DFT results

wurtzite aluminum nitride, (Zn_Al–Ca_Al) defect complex, charge -1, spin 1/2, about Cs symmetry, nucleus: Al with 4 N at 1.88 to 1.90 Å, 3.21 Å from the atom with the most spin; r²SCAN on HSE06 geometries (remark: the isotropic part lacks core polarization); a_iso(²⁷Al) 0.80 MHz; b(²⁷Al) = (A_∥ − A_iso)/2 0.61 MHz